Calculated properties

GaTi₈N₄ in I4/m by r2SCAN => K_0 181 GPa
Cr3MnB4 in Pmm2 by r2SCAN => K_0 270 GPa